According to r2SCAN, La2BeB7 (Pmc21) has a modulus of rigidity (G) of 129 GPa and a Young's modulus (Y) of 297 GPa.
At the r2SCAN level, CaLi2N6Na2Si2Sr2 (Cm) shows a modulus of rigidity (G) of 42 GPa and a Young's modulus (Y) of 104 GPa.
At the r2SCAN level, GaIn3O6 (Pna21) shows a modulus of rigidity (G) of 56 GPa and a Young's modulus (Y) of 149 GPa.
According to r2SCAN, AlCoLaO6Y (Pc) has a modulus of rigidity (G) of 111 GPa and a Young's modulus (Y) of 282 GPa.
At the r2SCAN+rVV10 level, polonium monosulfide (PoS) (Cccm) shows a modulus of rigidity (G) of 16 GPa and a Young's modulus (Y) of 42 GPa.
At the r2SCAN+U+rVV10 level, Ba4O9Ti2 (P4/mmm) shows a modulus of rigidity (G) of 59 GPa and a Young's modulus (Y) of 150 GPa.
According to r2SCAN, Mg7Nb18O36 (Pm) has a modulus of rigidity (G) of 87 GPa and a Young's modulus (Y) of 215 GPa.
At the LDA level, Ce4NiSb4 (I-42m) shows a modulus of rigidity (G) of 38 GPa and a Young's modulus (Y) of 96 GPa.
According to r2SCAN, Nb6Ni16Ge3As4 (R-3m) has a modulus of rigidity (G) of 69 GPa and a Young's modulus (Y) of 187 GPa.
According to r2SCAN+U+rVV10, Cu6O8Sn (Fm-3m) has a modulus of rigidity (G) of 42 GPa and a Young's modulus (Y) of 116 GPa.
According to r2SCAN, GeO8Zr3 (I-42m) has a modulus of rigidity (G) of 64 GPa and a Young's modulus (Y) of 175 GPa.
At the r2SCAN level, MnSi6TaW (I4mm) shows a modulus of rigidity (G) of 164 GPa and a Young's modulus (Y) of 382 GPa.
According to r2SCAN+U, La2O4Sr (R-3m) has a modulus of rigidity (G) of 41 GPa and a Young's modulus (Y) of 109 GPa.
According to r2SCAN+rVV10, stannite CdCu2SiTe4 (I-42m) has a modulus of rigidity (G) of 24 GPa and a Young's modulus (Y) of 62 GPa.
According to r2SCAN, GeSrTe2 (R-3m) has a modulus of rigidity (G) of 27 GPa and a Young's modulus (Y) of 67 GPa.
According to r2SCAN+rVV10, As4Sc5Se (Immm) has a modulus of rigidity (G) of 65 GPa and a Young's modulus (Y) of 158 GPa.
At the r2SCAN level, KO2V (R-3m) shows a modulus of rigidity (G) of 71 GPa and a Young's modulus (Y) of 177 GPa.
At the r2SCAN+rVV10 level, BOSc (R-3m) shows a modulus of rigidity (G) of 84 GPa and a Young's modulus (Y) of 213 GPa.
According to r2SCAN+rVV10, MgHgSn2As4 (I-4) has a modulus of rigidity (G) of 25 GPa and a Young's modulus (Y) of 64 GPa.
At the r2SCAN level, Ga2Cr5S8 (C2/m) shows a modulus of rigidity (G) of 33 GPa and a Young's modulus (Y) of 83 GPa.
At the r2SCAN level, CMoNZr2 (P4/nmm) shows a modulus of rigidity (G) of 152 GPa and a Young's modulus (Y) of 378 GPa.
According to r2SCAN+U, FeGa(AsO4)2 (C2) has a modulus of rigidity (G) of 17 GPa and a Young's modulus (Y) of 37 GPa.
At the r2SCAN+U+rVV10 level, copper metavanadate (CuV2O6) (P-1) shows a modulus of rigidity (G) of 25 GPa and a Young's modulus (Y) of 64 GPa.
According to r2SCAN+rVV10, Sr6Zn3In2Sn2Se16 (I213) has a modulus of rigidity (G) of 19 GPa and a Young's modulus (Y) of 49 GPa.